formula; system; theory; remark; energy of the transition state less that on the clean surface, both relative to the gas [eV]
dissociation of adsorbed HCOOH into adsorbed CHOH and O on Br-precovered Mo(110) (5.3 Br atoms per nm²); surface cell area 1.12 nm²; optB88-vdW//rev-vdW-DF2; "the same calculation in rev-vdW-DF2 missed its lab check on clean surfaces' barriers; the barrier may be too high, as the path starts above the reactants' lowest state"; 0.65
splitting of chemisorbed HF into fluorine and hydrogen adatoms on Ru(0001) pre-covered by fluorine at 9.8 atoms/nm²; surface cell area 1.02 nm²; RPBE//rev-vdW-DF2; "the barrier may be too high, as the path starts above the reactants' lowest state; the layer rearranges into a higher form than its reference, and a lower one may exist; it binds differently on the clean surface"; 0.89